First-principles data

[r2SCAN meta-GGA] Au3CuSr2Ge4 [P-4m2]: colour CIELAB (L*) = 75, colour CIELAB (a*) = 8, colour CIELAB (b*) = 12, colour CIELAB (C*) = 14
[r2SCAN meta-GGA] AlZr2C [R-3m]: colour CIELAB (L*) = 75, colour CIELAB (a*) = 2, colour CIELAB (b*) = 1, colour CIELAB (C*) = 2
[r2SCAN+rVV10] RuFeCa2B2 [P-4m2]: colour CIELAB (L*) = 69, colour CIELAB (a*) = 8, colour CIELAB (b*) = 9, colour CIELAB (C*) = 12
[r2SCAN meta-GGA] Pd4Sc3Ge4 [Immm]: colour CIELAB (L*) = 76, colour CIELAB (a*) = 1, colour CIELAB (b*) = 1, colour CIELAB (C*) = 2